Calculated properties

crystalline OsTa on amorphous Al2O3 | r²SCAN (remark: a learned potential made the glass; this method failed its lab check) | EWF 4.260 eV
HfO2/largely disordered NiZr interface, with 4.5 O/nm² at the interface | r²SCAN (remark: a learned potential made the glass; this method failed its lab check) | EWF 3.619 eV
SiO2/Ni3Bi interface | r²SCAN (remark: a learned potential made the glass) | EWF 4.089 eV | vacuum work function of the separated metal slab 4.031 eV | work of adhesion Wad for rigid separation 0.047 J/m2
HfO2/crystalline Cu interface | r²SCAN (remark: a learned potential made the glass; this method failed its lab check) | EWF 4.328 eV
ZrO2/Be3In interface | r²SCAN (remark: a learned potential made the glass; this method failed a lab check: effective work function on HfO₂) | EWF 3.688 eV
Cd3Ga on amorphous Al2O3 | r²SCAN (remark: a learned potential made the glass; this method failed a lab check: effective work function on HfO₂) | EWF 3.845 eV
HfSiO4/largely disordered Tl interface, with 7 O/nm² at the interface | r²SCAN (remark: a learned potential made the glass; this method failed its lab check) | EWF 4.860 eV
Al2O3/Ru3Sb interface | r²SCAN (remark: a learned potential made the glass; this method failed a lab check: effective work function on HfO₂) | EWF 4.597 eV
HfO2/crystalline MoAlN2 interface, with 7 O/nm² at the interface | r²SCAN (remark: a learned potential made the glass; this method failed its lab check) | EWF 4.003 eV
HfSiO4/crystalline Ti3ZrN4 interface, with 4.5 O/nm² at the interface | r²SCAN (remark: a learned potential made the glass; this method failed its lab check) | EWF 5.033 eV
Al2O3/Lu3Pt interface | r²SCAN (remark: a learned potential made the glass; this method failed a lab check: effective work function on HfO₂) | EWF 3.349 eV
HfO2/crystalline Ti3ZrN4 interface | r²SCAN (remark: a learned potential made the glass; this method failed its lab check) | EWF 3.629 eV
HfSiO4/crystalline Nb3MoC4 interface, with 7 O/nm² at the interface | r²SCAN (remark: a learned potential made the glass; this method failed its lab check) | EWF 4.562 eV
Mo3Si on amorphous HfO2 | r²SCAN (remark: a learned potential made the glass; this method failed a lab check: effective work function on HfO₂) | EWF 3.862 eV
Al2O3/largely disordered LaSr interface, with 7 O/nm² at the interface | r²SCAN (remark: a learned potential made the glass; this method failed its lab check) | EWF 2.979 eV
Al2O3/crystalline IrZn interface | r²SCAN (remark: a learned potential made the glass; this method failed its lab check) | EWF 4.984 eV
HfO2/Ti3Pt interface | r²SCAN (remark: a learned potential made the glass; this method failed a lab check: effective work function on HfO₂) | EWF 3.638 eV
largely disordered Lu3Ru on amorphous HfO2 | r²SCAN (remark: a learned potential made the glass; this method failed its lab check) | EWF 3.301 eV
Fe3Mo on amorphous Al2O3 | r²SCAN (remark: a learned potential made the glass; this method failed a lab check: effective work function on HfO₂) | EWF 4.252 eV
Al2O3/TaSi interface | r²SCAN (remark: a learned potential made the glass; this method failed a lab check: effective work function on HfO₂) | EWF 4.086 eV
Al2O3/crystalline Ta3NbN4 interface, with 7 O/nm² at the interface | r²SCAN (remark: a learned potential made the glass; this method failed its lab check) | EWF 5.892 eV
ZrO2/crystalline Ta3HfC4 interface, with 4.5 O/nm² at the interface | r²SCAN (remark: a learned potential made the glass; this method failed its lab check) | EWF 3.711 eV
HfO2/crystalline NbTiC2 interface, with 4.5 O/nm² at the interface | r²SCAN (remark: a learned potential made the glass; this method failed its lab check) | EWF 3.779 eV
ZrO2/largely disordered BeHf interface, with 4.5 O/nm² at the interface | r²SCAN (remark: a learned potential made the glass; this method failed its lab check) | EWF 3.501 eV
SiO2/Hf3Sb interface | r²SCAN (remark: a learned potential made the glass) | EWF 4.020 eV | vacuum work function of the separated metal slab 3.850 eV
HfO2/crystalline IrMo interface, with 2 O/nm² at the interface | r²SCAN (remark: a learned potential made the glass; this method failed its lab check) | EWF 4.637 eV
crystalline Nb3WC4 on amorphous Al2O3 with 2 O/nm² between them | r²SCAN (remark: a learned potential made the glass; this method failed its lab check) | EWF 5.353 eV
crystalline TaZrN2 on amorphous Al2O3 with 2 O/nm² between them | r²SCAN (remark: a learned potential made the glass; this method failed its lab check) | EWF 4.808 eV
Al2O3/largely disordered CaRu interface, with 7 O/nm² at the interface | r²SCAN (remark: a learned potential made the glass; this method failed its lab check) | EWF 3.008 eV
ZrO2/largely disordered AuLu interface, with 2 O/nm² at the interface | r²SCAN (remark: a learned potential made the glass; this method failed its lab check) | EWF 3.429 eV
crystalline Ti3Al on amorphous HfO2 with 2 O/nm² between them | r²SCAN (remark: a learned potential made the glass; this method failed its lab check) | EWF 3.738 eV
Cu3Mo on amorphous ZrO2 | r²SCAN (remark: a learned potential made the glass; this method failed a lab check: effective work function on HfO₂) | EWF 4.010 eV